methylated amorphous SiO2 (a model of SiOCH), with 2.8 Si-CH3 and 1.4 OH per nm², carrying the product of Ru(chd)(CO)3 → Ru(chd)(CO)2* + CO, reaction Ru(chd)(CO)2* + H2 → Ru(chd)(CO)2(H2) (which leaves the surface), 10 Pa gas pressure, 1.45 nm² cell; transition-state theory on HSE06-D3(BJ)//r2SCAN+rVV10 (remark: not checked against measurements; one patch of a glass that a learned potential made; the slab may have a lower form); Arrhenius activation energy of the reaction from the adsorbed state at 250 °C: 0.34 eV; log10 k_fwd (k_fwd in s⁻¹, adsorbed reactant) at 250 °C: 8.7; base-10 logarithm of the reverse rate coefficient in s⁻¹ at 250 °C: 8.2; log10 k_des (k_des in s⁻¹) for the gaseous product at 250 °C: 12.9; log10 γ (γ = reaction probability per collision) at 250 °C: -3.4